Simulation summary

At the r2SCAN on HSE06 geometries level, a vacancy of Al in alpha-Al2O3 (R-3c) (charge -2, spin 1/2, about C1 symmetry, nucleus: Al with 6 O at 1.83 to 1.95 Å, 1.87 Å from the atom with the most spin) (remark: the isotropic part lacks core polarization) shows an a_iso(²⁷Al) of -22.6 MHz and an axial part b of the aluminum-27 hyperfine interaction (A∥ = A_iso + 2b) of 1.01 MHz. According to DD-PBE0 on HSE06 geometries, Si replacing N (SiN) in wurtzite AlN (No. 186) (charge +2, spin 3/2, about C3v symmetry, nucleus: Al with 4 N at 1.85 to 1.94 Å and 1 Al at 2.61 Å, 4.6 Å from the atom with the most spin, mean of 3 alike) (remark: the isotropic part lacks core polarization) has an a_iso(²⁷Al) of 3.81 MHz and an axial part b of the aluminum-27 hyperfine interaction (A∥ = A_iso + 2b) of 0.79 MHz.